Calculated properties

We ran r2SCAN ΔSCF on r2SCAN+rVV10 geometries on an S atom (in SH; bonded to H, and to 3 La of the surface) of reacted H2S (split into SH (on La) and H (on O)) on unfunctionalized (0001) face of hexagonal La₂O₃ (areal coverage of 0.83 per square nanometer) (remark: not checked against measurements; other products may be lower) and found that its initial-state contribution to the S 2p3/2 core-level shift relative to S bonded to 2 H in gas-phase H₂S is -1.64 eV.